orthorhombic Zn2VN3 (Cmc2_1) by HSE06 with spin-orbit coupling => conduction-band density of states mass md* on the n-type side 0.84 mₑ, computed minimum direct gap minus fundamental gap 0.19 eV